Computed values

Co3Pt4Cu [P4/mmm]; PBEsol; B_0: 243 GPa
MnCo₂Tl₃ [#123]; r²SCAN; B_0: 46 GPa
Cs₂NiIClBr₂ [#6]; r²SCAN; B_0: 10 GPa
TlSbF₆ [#148]; HSE06; B_0: 11 GPa
TaW₃S₇Te [#156]; rVV10; B_0: 57 GPa
Zn₂Hg₂Se₃S [#6]; PBEsol; B_0: 60 GPa
HfTiNi₄Si₄ [#65]; MACE-MPA-0 (machine-learned potential); B_0: 165 GPa
Sr₄ZnO₅ [#87]; rigid-ion Morse (force field); B_0: 81 GPa
MnCo₄Ni₄ [#139]; MEAM (force field); B_0: 195 GPa
Ru₄Cu₃Al₃ [#8]; PET-OMat-S (machine-learned potential); B_0: 173 GPa
LaAuCu₂ [#63]; SevenNet-l3i5 (machine-learned potential); B_0: 90 GPa
Cs₂PdTeO₆ [#164]; r²SCAN; B_0: 37 GPa
InAl₅As₄Bi₂ [#156]; SOGGA; B_0: 57 GPa
CsH₃Cu₂S₂O₁₀ [#12]; SevenNet-0 (machine-learned potential); B_0: 20 GPa
ScTiTaO₆ [#163]; SevenNet-0 (machine-learned potential); B_0: 162 GPa
MnCu₄Zn₅ [#123]; PET-OMat-S (machine-learned potential); B_0: 108 GPa
Ga₇AlTe₈ [#156], on the lattice of Ga7AlSe8; r2SCAN+D3(BJ); B_0: 76 GPa
La4AlSiNO8 [P21/c]; r²SCAN; B_0: 120 GPa
Hf₃VRh₄ [#139]; PET-OMat-S (machine-learned potential); B_0: 181 GPa
ZrNi8 [I4/mmm]; PET-OMat-S (machine-learned potential); B_0: 184 GPa
TiZnIn₂ [#123]; HSE03; B_0: 91 GPa
Pd₃CuSn₂Sb₆ [#148]; MACE-MPA-0 (machine-learned potential); B_0: 71 GPa
TiRu₂Ga [#225], on the lattice of TiCo2Ga; PBEsol; B_0: 428 GPa
SrMnIn₃ [#221]; PBEsol; B_0: 52 GPa